First-principles data

compound  theory  remark  log10 of the forward rate constant in s⁻¹ (200 °C)  log10 of the forward rate constant in s⁻¹ (300 °C)  log10 of the forward rate constant in s⁻¹ (400 °C)  log10 of the backward rate constant in s⁻¹ (300 °C, per site at unit coverages)  log10 of the reaction probability per collision from the gas (300 °C)
reaction MoH2Cp2* → MoH2(Cp)* + (Cp)* on Mo/Si-terminated tetragonal MoSi2(110)  harmonic transition-state theory on optB88-vdW//rev-vdW-DF2  the same calculation in rev-vdW-DF2 missed its lab check on barriers  9.7  10.3  10.7  10.7  0.0